Computed values

Compound, Space group, Case, Method, Remark, Energy of substitution [eV]
As3Ga3InP, P1, "beryllium atom occupying a gallium lattice site (Be_Ga) (next to 3 As and 1 P), 1 of 12 replaced", r2SCAN meta-GGA, -, 0.82
Cu2La2O5, Pbam, "molybdenum atom occupying a lanthanum lattice site (Mo_La), 1 of 8 replaced", DFT (PBEsol), doubtful, 4.11
Ag2Ca3Ge4, C2/m, "gallium atom occupying a germanium lattice site (Ga_Ge) (3-fold site), 1 of 12 replaced", HSE06 hybrid DFT, -, -0.04
Hf2Zr7, P-62m, "niobium atom occupying a hafnium lattice site (Nb_Hf), 1 of 6 replaced", HSE06 hybrid DFT, -, 0.43
Al4C5Zr2, R-3m, "nitrogen atom occupying a carbon lattice site (N_C) (next to 5 Al), 1 of 15 replaced", r2SCAN meta-GGA, -, -3.35
BS3Tl3, P21/m, "bromine atom occupying a sulfur lattice site (Br_S) (site 2 of 2), 1 of 12 replaced", DFT-LDA, doubtful: it includes the strain energy of another functional's geometry, 0.37
WFeCo2, P4/mmm, "Ti substituting for W, 1 in 8", MS-PBEl, doubtful: it includes the strain energy of another functional's geometry, -1.10
GeSi7, Pmma, "aluminum atom occupying a silicon lattice site (Al_Si) (site 4 of 5), 1 of 28 replaced", DFT-LDA, doubtful: it includes the strain energy of another functional's geometry, 0.82